compound, symmetry, theory, result
Y4TeSe3F4, "Cm, #8", r²SCAN, mean interatomic distance between selenium and its 4 nearest neighbouring atoms 2.854 angstrom; mean interatomic distance between tellurium and its 4 nearest neighbouring atoms 3.009 angstrom
ordered HgSe0.25S0.75, "Amm2, #38", r²SCAN, mean interatomic distance between selenium and its 4 nearest neighbouring atoms 2.664 angstrom
Ag2HgSiTeSe3, Pmn21, PBEsol, mean interatomic distance between selenium and its 4 nearest neighbouring atoms 2.560 angstrom
MgCdSeS, "P1, #1", r²SCAN, mean interatomic distance between selenium and its 4 nearest neighbouring atoms 2.633 angstrom
CdZn5SSe5, "Cm, #8", HSE06, mean interatomic distance between selenium and its 4 nearest neighbouring atoms 2.503 angstrom
Ag2CdGeS2TeSe, "P1, #1", HSE06, mean interatomic distance between selenium and its 4 nearest neighbouring atoms 2.611 angstrom
Mg2Hg2SeS3, "Pm, #6", HSE06, mean interatomic distance between selenium and its 4 nearest neighbouring atoms 2.586 angstrom; mean interatomic distance between sulfur and its 4 nearest neighbouring atoms 2.522 angstrom
CuHg2GaSe3S, "Cm, #8", r²SCAN, mean interatomic distance between selenium and its 4 nearest neighbouring atoms 2.553 angstrom
Zn3Se2O, "Cmc21, #36", r²SCAN, mean interatomic distance between selenium and its 4 nearest neighbouring atoms 2.455 angstrom
Ag4Au2TaNbSe4S4, "Pmm2, #25", r²SCAN, mean interatomic distance between selenium and its 4 nearest neighbouring atoms 2.591 angstrom
Cu2CdSiSSe3, "Cm, #8", HSE06, mean interatomic distance between selenium and its 4 nearest neighbouring atoms 2.463 angstrom
Be2Zn2SeS3, "Cm, #8", r²SCAN, mean interatomic distance between selenium and its 4 nearest neighbouring atoms 2.286 angstrom; mean interatomic distance between sulfur and its 4 nearest neighbouring atoms 2.244 angstrom
Mg2Cd2SeS3, "P1, #1", r²SCAN, mean interatomic distance between selenium and its 4 nearest neighbouring atoms 2.619 angstrom
Cd3Zn2SeS3Te, "Cm, #8", HSE06, mean interatomic distance between selenium and its 4 nearest neighbouring atoms 2.537 angstrom; mean interatomic distance between sulfur and its 4 nearest neighbouring atoms 2.487 angstrom
Mg2CdZnSe2S2, "Cm, #8", r²SCAN, mean interatomic distance between selenium and its 4 nearest neighbouring atoms 2.555 angstrom; mean interatomic distance between sulfur and its 4 nearest neighbouring atoms 2.463 angstrom
NaCd2InSe2S2, Fmm2, r²SCAN, mean interatomic distance between selenium and its 4 nearest neighbouring atoms 2.677 angstrom
Cu2ZnSnS2TeSe, "Cm, #8", r²SCAN, mean interatomic distance between selenium and its 4 nearest neighbouring atoms 2.479 angstrom; mean interatomic distance between tellurium and its 4 nearest neighbouring atoms 2.618 angstrom
Tl2Cu6Se3S, Cm, r²SCAN, mean interatomic distance between selenium and its 4 nearest neighbouring atoms 2.451 angstrom; mean interatomic distance between sulfur and its 4 nearest neighbouring atoms 2.329 angstrom
Cd4SeS2Te, "Pm, #6", HSE06, mean interatomic distance between selenium and its 4 nearest neighbouring atoms 2.678 angstrom; mean interatomic distance between sulfur and its 4 nearest neighbouring atoms 2.568 angstrom
Na2CdSnSe3S, "P1, #1", r²SCAN, mean interatomic distance between selenium and its 4 nearest neighbouring atoms 2.747 angstrom
Hg3STeSe, "Cc, #9", r²SCAN, mean interatomic distance between selenium and its 4 nearest neighbouring atoms 2.689 angstrom; mean interatomic distance between tellurium and its 4 nearest neighbouring atoms 2.823 angstrom
Ag2ZnSiS2TeSe, "Cm, #8", r²SCAN, mean interatomic distance between selenium and its 4 nearest neighbouring atoms 2.521 angstrom; mean interatomic distance between tellurium and its 4 nearest neighbouring atoms 2.686 angstrom
Hg4Zn4Se7S, P1, r²SCAN, mean interatomic distance between selenium and its 4 nearest neighbouring atoms 2.564 angstrom
AuAlSe2, "P2/c, #13", HSE06, mean interatomic distance between selenium and its 4 nearest neighbouring atoms 2.535 angstrom
CdHgSeS, "Cc, #9", r²SCAN, mean interatomic distance between selenium and its 4 nearest neighbouring atoms 2.662 angstrom; mean interatomic distance between sulfur and its 4 nearest neighbouring atoms 2.561 angstrom
Cd3Zn2Se3STe, "Cm, #8", HSE06, mean interatomic distance between selenium and its 4 nearest neighbouring atoms 2.568 angstrom; mean interatomic distance between sulfur and its 4 nearest neighbouring atoms 2.511 angstrom
ordered ZnTe0.5Se0.5, "Cm, #8", PBEsol, mean interatomic distance between selenium and its 4 nearest neighbouring atoms 2.490 angstrom; mean interatomic distance between tellurium and its 4 nearest neighbouring atoms 2.619 angstrom
Mg2CdZnSe3S, "Cm, #8", r²SCAN, mean interatomic distance between selenium and its 4 nearest neighbouring atoms 2.557 angstrom; mean interatomic distance between sulfur and its 4 nearest neighbouring atoms 2.478 angstrom
Cs4Na2Li2Te3Se, Fmm2, r²SCAN, mean interatomic distance between selenium and its 4 nearest neighbouring atoms 2.858 angstrom
Cd2Zn2STeSe2, "Amm2, #38", HSE06, mean interatomic distance between selenium and its 4 nearest neighbouring atoms 2.580 angstrom
MgZnSeS, Pna21, r²SCAN, mean interatomic distance between selenium and its 4 nearest neighbouring atoms 2.518 angstrom